Simulation summary

Task: estimate the HSE06 result for interstitial Mn in cubic Y2O3 (Ia-3) (remark: a lower state may be missing; less sure for a partly filled d or f shell; the host's gap may be too narrow; this method missed its lab check).
Answer: transition level ε(+4/+3) measured from the VBM 1.08 eV, transition level ε(+4/+3) measured down from the CBM 4.57 eV, transition level ε(+3/+2) measured from the VBM 1.75 eV, transition level ε(+3/+2) measured down from the CBM 3.90 eV, transition level ε(+2/+1) measured from the VBM 4.21 eV and transition level ε(+2/+1) measured down from the CBM 1.45 eV

Task: estimate the HSE06 on r2SCAN geometries result for an extra Ir atom in amorphous SiOₓ with x = 1.75 (mean over the most stable site of each cell) (remark: not checked against measurements; the glass is a bond-switching model; a charge between them is left out, as it didn't stay on the guest).
Answer: transition level ε(+3/+1) measured from the VBM 0.41 eV

Task: estimate the DD-RSH-CAM result for an Ir-on-Li substitution in ferroelectric LiNbO3 (remark: spin-orbit coupling matters here, and is left out; less sure for a partly filled d or f shell).
Answer: transition level ε(+2/-2) measured from the VBM 5.00 eV, transition level ε(+2/-2) measured down from the CBM 1.20 eV, transition level ε(-2/-3) measured from the VBM 5.38 eV, transition level ε(-2/-3) measured down from the CBM 0.81 eV, transition level ε(-3/-4) measured from the VBM 5.66 eV and transition level ε(-3/-4) measured down from the CBM 0.53 eV

Task: estimate the HSE06 result for a C interstitial in GaAs (minimum-energy configuration at every charge state) (remark: the spin is unsure).
Answer: transition level ε(+1/0) measured from the VBM 0.55 eV, ∂(ε(+1/0) − E_VBM)/∂P -5 meV/GPa and pressure coefficient of the energy separation from the (+1/0) level up to the CBM 122 meV/GPa

Q: What does DD-r2SCAN give for Sn on Zr's site in monoclinic ZrO2 (P21/c) (net spin 0 μB at charge 0 and 1 μB at charge -1) (remark: one charge is never the lowest (negative U))?
A: The transition level ε(0/-1) measured from the VBM is 5.16 eV and the transition level ε(0/-1) measured down from the CBM is 0.85 eV.

Q: What does DD-RSH-CAM give for an Au-on-Sn substitution in α-SnO (P4/nmm) (remark: an unsure finite-size correction; spin-orbit coupling matters here, and is left out; less sure for a partly filled d or f shell; a charge may not be stable; the host's gap may be too wide; a less sure level; this method missed its lab check)?
A: The transition level ε(-1/-2) measured from the VBM is 0.55 eV.

Q: What does HSE06 give for a La-on-Al substitution complexed with an O-site vacancy in α-Al2O3 (minimum-energy configuration at every charge state) (remark: not checked against measurements)?
A: The transition level ε(+1/0) measured from the VBM is 4.69 eV, the ∂(ε(+1/0) − E_VBM)/∂P is 2 meV/GPa and the pressure coefficient of the energy separation from the (+1/0) level up to the CBM is 49 meV/GPa.

Q: What does r2SCAN+rVV10 with HSE06 band edges give for Sr on Mo's site in 3R-MoS2 (R3m)?
A: The transition level ε(-1/-2) measured from the VBM is 0.74 eV and the transition level ε(-1/-2) measured down from the CBM is 0.69 eV.

Q: What does rev-vdW-DF2 give for Al adatom on free-standing monolayer GaTe (remark: the same atoms are lower as another defect; such values missed their lab check)?
A: The transition level ε(+1/0) measured from the VBM is 1.04 eV, the transition level ε(+1/0) measured down from the CBM is 0.42 eV and the charge-state transition energy E(+1/0) on the absolute vacuum scale is -4.46 eV.

Q: What does r2SCAN with HSE06 band edges give for a Li-on-Ga substitution in Ga3AlP4 (P-43m) (ordered alloy)?
A: The transition level ε(-1/-2) measured from the VBM is 0.75 eV and the transition level ε(-1/-2) measured down from the CBM is 1.53 eV.

Task: estimate the PBEsol on r2SCAN geometries result for Ni_i in amorphous Y2O3 (mean over the most stable site of each cell) (remark: not checked against measurements; a learned potential made the glass; charge or spin leaves the guest in some cells; an electronic state is unsure).
Answer: transition level ε(0/-1) measured from the VBM 3.43 eV

Q: What does HSE06 (relaxed in HSE06) give for interstitial oxygen in amorphous indium gallium oxide (In:Ga = 3:1) (where the defect of charge 0 is a peroxide species, first O coordinated to Ga at 2.07 Å and In at 2.25 and 2.61 Å, second to In at 2.05 and 2.19 Å) (remark: a learned potential made the glass; not checked against measurements, and a related check on crystals missed; one site in one model; includes a lasting rearrangement of the glass)?
A: The transition level ε(0/-2) measured from the VBM is 1.74 eV.